DFT results

Formula	Symmetry	System	Functional	Remark	Result
orthorhombic intermetallic Cd3In2Al	Cmmm	-	DFT-PBEsol	-	volume per atom 22.6 Å3/atom
TiRuNi2Ge2	P4mm	-	HSE12s	-	volume per atom 13.2 Å3/atom
monoclinic ZnBH5	C2/c	-	DFT (LDA)	-	computed minimum direct band gap 2.195 eV
triclinic C22H24S2	P-1	-	r2SCAN+D4	doubtful	directionally averaged hole effective mass (harmonic mean) 3.577 m₀
monoclinic MgCdZn2Se2S2	Cm	-	DFT-r2SCAN	-	aggregate shear-wave velocity VS 2.274 km/s; Debye temperature ΘD from the average sound velocity 265.8 K
orthorhombic In5GaP3Sb3	Pmm2	-	SCAN0	-	computed bandgap energy 1.03 eV
rhombohedral scandium indium gallium nitride Sc2In2GaN5	R3m	-	DFT-PBEsol	doubtful	directionally averaged hole effective mass (harmonic mean) 0.445 m₀
tetragonal intermetallic Ga2Mg5Bi	I4/mmm	+0.8% biaxial strain in the (001) plane	DFT-HSE06	-	computed bandgap energy 0.00 eV